Simulation summary

compound & symmetry & system & functional & remark & ionization potential [eV] & lab value \\
\hline
CdSSeZn(100) & Pmn2$_1$ & 8.1 Å thick layer & r²SCAN & - & 6.2 & - \\
Ge(101) & P4$_2$/mnm & H-capped slab of thickness 9.7 Å & r²SCAN & - & 5.2 & - \\
BaF$_6$V(11$\bar{2}$0) & R$\bar{3}$m & 11.1 Å thick layer & r²SCAN & - & 6.3 & - \\
CdZn2Se3 & P3m1 & (11-20) surface, 8.2 Å film & DFT-LDA & - & 5.9 & - \\
Cd$_3$Mg$_2$Te$_5$(11$\bar{2}$0) & R3m & 6.9 Å thick layer & HSE & - & 5.9 & - \\
BeHgS2 & Pmn21 & (010) surface, 15.3 Å film & GGA-PBEsol & - & 5.5 & - \\
Ge$_5$Si(001) & P2$_1$ & H-capped slab of thickness 11.8 Å & HSE12 & - & 5.3 & - \\
InO$_3$Sb & R$\bar{3}$ & sheet, 2L & rev-vdW-DF2 & - & 5.6 & - \\
Cd$_2$Se$_2$Te$_3$Zn$_3$(010) & Cm & 8.6 Å thick layer & N12-SX & - & 5.8 & - \\
Cd$_6$Se$_5$Te(10$\bar{1}$0) & P31m & 19.6 Å thick layer & HSE & - & 6.1 & - \\
S$_2$Sn & R$\bar{3}$m & sheet, thickness 1 layer & HSE12s & - & 7.5 & S2Sn (P-3m1): ionisation energy 6.44 eV (single crystal, 300 K, slight surface contamination, possible band bending, XPS) \\
InLaOSe$_2$(100) & P4/nmm & 8.2 Å thick layer & r2SCAN+D4 & - & 4.9 & - \\
RbSnInCl6 & P312 & (11-20) surface, 7.0 Å film & GGA-PBEsol & - & 6.8 & - \\
Br$_4$CaTl$_2$(100) & C2/m & 12.2 Å thick layer & GAM & - & 6.1 & - \\
Al$_2$AsSb(010) & Pmc2$_1$ & 14.4 Å thick layer & optB88-vdW & - & 4.8 & - \\
SSeSn & - & antimony-for-sulfur substitution in a sheet, 1/12 substitution & GGA-PBEsol & doubtful & 5.8 & - \\
AgLaSe$_3$Sr(100) & P2$_1$/m & 15.3 Å thick layer & GGA-PBEsol & - & 5.3 & - \\
Pb2HgS3 & C2/m & (100) surface, 12.0 Å film & HISS+SOC & - & 5.3 & - \\
Bi$_2$S$_3$Sb$_2$Se$_3$ & - & sheet & r²SCAN & doubtful & 5.7 & - \\
MgVO3 & Cmcm & (010) surface, 20.3 Å film & MS1 & - & 5.4 & - \\
SiSn & C2 & (100) surface, 8.5 Å film, hydrogen-capped & r²SCAN & - & 5.1 & - \\
CdMgSe$_3$Zn(11$\bar{2}$0) & P3m1 & 6.2 Å thick layer & HSE & - & 6.3 & - \\
I$_2$PdSe$_6$ & - & sheet & r2SCAN+D3(BJ) & - & 5.7 & - \\
ScPb2BiO6 & P21/c & (010) surface, 5.8 Å film & r2SCAN+rVV10 & - & 5.5 & - \\